DFT results

Bi2 La1 Pb1 (P4/mmm, #123) / LDA / elastic constant C44: 37.01 GPa / polycrystalline Poisson's ratio ν (Hill average): 0.340 / polycrystalline longitudinal sound velocity: 2.887 km s⁻¹ / isotropic aggregate VS: 1.422 km s⁻¹ / Debye temperature from elastic constants: 154.3 K
Mn1 Sb2 Sc3 Zr3 (P-62m, #189) / PET-OMat-S (machine-learned potential) / elastic constant C44: 53.43 GPa / polycrystalline Poisson's ratio ν (Hill average): 0.306 / polycrystalline longitudinal sound velocity: 4.742 km s⁻¹ / isotropic aggregate VS: 2.507 km s⁻¹ / Debye temperature from elastic constants: 298.0 K
Ga1 Mn6 Sn1 (P4/mmm, #123) / MACE-MPA-0 (machine-learned potential) (remark: not the ground state) / elastic constant C44: 97.76 GPa / polycrystalline Poisson's ratio ν (Hill average): 0.244 / polycrystalline longitudinal sound velocity: 4.737 km s⁻¹ / isotropic aggregate VS: 2.755 km s⁻¹ / Debye temperature from elastic constants: 380.4 K
Ga1 In1 Sb2 (P3m1, #156) / vdW-DF2 / elastic constant C44: 14.69 GPa / polycrystalline Poisson's ratio ν (Hill average): 0.254 / estimated Vickers hardness (empirical correlation): 2.651 GPa / polycrystalline longitudinal sound velocity: 3.312 km s⁻¹ / isotropic aggregate VS: 1.902 km s⁻¹ / Debye temperature from elastic constants: 189.4 K
Ca2 Cu1 P2 Pd1 (P-6m2, #187) / PET-OMAD-S (machine-learned potential) / elastic constant C44: 35.73 GPa / polycrystalline Poisson's ratio ν (Hill average): 0.280 / polycrystalline longitudinal sound velocity: 5.446 km s⁻¹ / isotropic aggregate VS: 3.012 km s⁻¹ / Debye temperature from elastic constants: 376.2 K
Ag1 Pd2 Zn1 (Fm-3m, #225), started as Fm-3m / LDA / elastic constant C44: 76.70 GPa / polycrystalline Poisson's ratio ν (Hill average): 0.420
Ir9 Mo1 V2 (P4/mmm, #123) / SevenNet-0 (machine-learned potential) / elastic constant C44: 127.7 GPa / polycrystalline Poisson's ratio ν (Hill average): 0.364 / polycrystalline longitudinal sound velocity: 4.811 km s⁻¹ / isotropic aggregate VS: 2.224 km s⁻¹ / Debye temperature from elastic constants: 306.9 K
α-molybdenum diboride (P6/mmm, #191) / SevenNet-0 (machine-learned potential) / elastic constant C44: 10.55 GPa / polycrystalline Poisson's ratio ν (Hill average): 0.436 / polycrystalline longitudinal sound velocity: 7.101 km s⁻¹ / isotropic aggregate VS: 2.388 km s⁻¹ / Debye temperature from elastic constants: 390.4 K [measured: MoB2 (phase not stated): Debye temperature 534 K (calorimetric, low-temperature heat capacity)]
Ni3 Si4 Ti2 (P-3m1, #164) / MACE-MPA-0 (machine-learned potential) / elastic constant C44: 33.30 GPa / polycrystalline Poisson's ratio ν (Hill average): 0.359 / polycrystalline longitudinal sound velocity: 6.153 km s⁻¹ / isotropic aggregate VS: 2.884 km s⁻¹ / Debye temperature from elastic constants: 398.1 K
Bi4Te2S (R-3m) / PET-OMat-S+D3(BJ) (machine-learned potential) / elastic constant C44: 32.70 GPa / polycrystalline Poisson's ratio ν (Hill average): 0.344
Ta6AlGaP (P-6) / MACE-MPA-0 (machine-learned potential) / elastic constant C44: 97.29 GPa / polycrystalline Poisson's ratio ν (Hill average): 0.318 / polycrystalline longitudinal sound velocity: 4.764 km s⁻¹ / isotropic aggregate VS: 2.460 km s⁻¹ / Debye temperature from elastic constants: 323.1 K
Cu9Hg2Ge (P4/mmm) / r2SCAN / elastic constant C44: 67.93 GPa